Computed values

## monoclinic AgCd2GaSe4 (0 1 0) surface [Cm], 8.4 Å film
HSE06 results
valence band maximum below the vacuum level: 6.10 eV

## monoclinic AsSeCl [C2/m], isolated sheet, 3 layers
r²SCAN results
valence band maximum below the vacuum level: 6.10 eV

## monoclinic CuBiO3 (0 0 1) surface [P21/c], 4.2 Å film
r²SCAN results
valence band maximum below the vacuum level: 5.55 eV

## tetragonal Hf2Pt2InSb (1 1 0) surface [I-42d], 4.5 Å film
mBEEF results
valence band maximum below the vacuum level: 4.23 eV

## rhombohedral ordered In0.5Ga0.5O (11-20) surface [R-3m], 6.0 Å film
HSE06 results
valence band maximum below the vacuum level: 4.46 eV

## CaHSBr [P63mc], (11-20) surface, 6.5 Å film
r²SCAN results
valence band maximum below the vacuum level: 6.14 eV

## WSi3C4 [Cm], (010) surface, 4.6 Å film
r²SCAN results
valence band maximum below the vacuum level: 4.96 eV

## monoclinic ordered GaSe0.5S0.5 [P2/m], isolated sheet, 1 layer
HSE06+D3(BJ) results
valence band maximum below the vacuum level: 6.49 eV

## trigonal Ca2MnI6 [P-31m], isolated sheet, 1 layer
BLYP+SOC results
valence band maximum below the vacuum level: 5.64 eV

## tetragonal FrCdP (1 0 1) surface [P4/nmm], 8.0 Å film
BEEF-vdW results
valence band maximum below the vacuum level: 3.70 eV

## hexagonal NaO (11-20) surface [P63/mmc], 5.5 Å film
HSE06 results
valence band maximum below the vacuum level: 4.10 eV

## monoclinic CuSe2Cl [P21/c], isolated sheet, 2 layers
rVV10 results
valence band maximum below the vacuum level: 5.68 eV

## orthorhombic KCuO2 (1 0 0) surface [Cmcm], 11.2 Å film
r2SCAN+D3(BJ)-ATM results
valence band maximum below the vacuum level: 3.89 eV

## monoclinic Y2NiF8 (0 0 1) surface [C2/m], 8.6 Å film
r²SCAN results
valence band maximum below the vacuum level: 5.91 eV

## alpha-Rb2Te (0 1 0) surface [Pnma], 11.0 Å film
r²SCAN results
valence band maximum below the vacuum level: 3.32 eV
observed: Rb2Te (phase not stated): ionisation energy = 3.7 eV (photoemission threshold)

## orthorhombic Ca3Cu2O5 (0 1 0) surface [Immm], 7.6 Å film
HSE06 results
remark: doubtful: this k-mesh is coarse for a metal
valence band maximum below the vacuum level: 4.39 eV

## rhombohedral CdSnCl6 (11-20) surface [R-3], 9.4 Å film
PBEsol results
valence band maximum below the vacuum level: 7.53 eV

## monoclinic PbSeO4 (0 0 1) surface, 3.5 Å film
r²SCAN results
valence band maximum below the vacuum level: 7.58 eV

## orthorhombic La2SnSe5 (1 0 0) surface [Pbam], 4.0 Å film
HSE06 results
valence band maximum below the vacuum level: 6.47 eV

## MgGa2Te4 [R-3m], sheet, 1 layer
r2SCAN+rVV10 results
valence band maximum below the vacuum level: 4.69 eV

## orthorhombic RbBa2TaO5 (1 0 0) surface [Immm], 4.0 Å film
PBEsol results
valence band maximum below the vacuum level: 3.69 eV

## trigonal RbCdIrCl6 (11-20) surface [P312], 6.5 Å film
TASK results
valence band maximum below the vacuum level: 6.54 eV

## orthorhombic IrSbS (0 1 0) surface [Pca21], 6.0 Å film
PBEsol results
valence band maximum below the vacuum level: 4.61 eV

## Mg2Cd3SSe4 [R3m], (11-20) surface, 6.3 Å film
LDA results
valence band maximum below the vacuum level: 5.87 eV

## monoclinic ordered Hf0.2Zr0.8Se2 [C2/m], isolated sheet, 2 layers
r2SCAN+D3(BJ) results
valence band maximum below the vacuum level: 5.94 eV

## Y2Se3 [Fddd], (001) surface, 18.1 Å film
LDA results
valence band maximum below the vacuum level: 5.36 eV

## rhombohedral NaClF2 (10-10) surface [R-3m], 8.6 Å film
PBEsol results
valence band maximum below the vacuum level: 6.64 eV

## rhombohedral InNiF6 (10-10) surface [R-3], 7.3 Å film
HSE06 results
remark: doubtful: this k-mesh is coarse for a metal
valence band maximum below the vacuum level: 10.84 eV

## tetragonal ordered In0.2Al0.8N (1 0 0) surface [I-4], 10.6 Å film
HISS results
valence band maximum below the vacuum level: 7.01 eV

## K2PbSSe [P21/m], (010) surface, 4.3 Å film
HISS results
valence band maximum below the vacuum level: 4.66 eV

## tetragonal CaPdBN (1 0 0) surface [P4/nmm], 9.3 Å film
r²SCAN results
valence band maximum below the vacuum level: 3.09 eV

## monoclinic SrAuBiSe3 (1 1 0) surface [P21/m], 10.8 Å film
HISS results
valence band maximum below the vacuum level: 5.14 eV